Simulation summary

| Compound | Symmetry | System | Method | Remark | Result |
|---|---|---|---|---|---|
| gaseous SbCl2I | - | name: dichloroiodoantimony | CCSD(T)//ωB97X-D3(BJ) | not checked against measurements | vertical ionization energy 9.74 eV; adiabatic ionization energy 9.63 eV; adiabatic electron affinity 1.97 eV |
| (10-10)-oriented GaN with an otherwise clean surface and −3.0% in-plane biaxial strain | - | reaction H* + H* → H2(g) (recombinative desorption) at two bonded surface atoms (Ga-H and N-H), 1.24 nm² cell | RPBE//r2SCAN+rVV10 | r2SCAN+rVV10 missed its lab check on barriers | activation barrier 2.49 eV; reverse barrier (from the adsorbed products) 0.82 eV |
| [Zn(H2O)6]²⁺ + C4H4O4²⁻ = [Zn(C4H4O4)(H2O)5] + H2O (aqueous) | - | ligand, in any protonation state: succinate | PBE0-D3(BJ)/SMD//B3LYP-D4 with 12 explicit outer waters | the same calculation in ωB97M-V/SMD missed its lab check; the method's mean absolute error on like measurements is 2.2 log units | log10 of the binding constant at 25 °C 6.9 |
| 4H-SiC | #186 | Ag_C, 4H polytype, hexagonal (h) C site, charge +3, no free-carrier scattering, averaged over directions | PBEsol (partly with r2SCAN force constants) + T-matrix and Boltzmann transport | the same calculation in r2SCAN missed its lab check on dopants that give free carriers; the defect's scattering is probably a little low; rough, as it's largely extrapolated to long waves; from a small supercell, whose images affect the defect strongly | lattice thermal conductivity at 300 K (1e21 defects/cm³) 32.0 W/(m K) |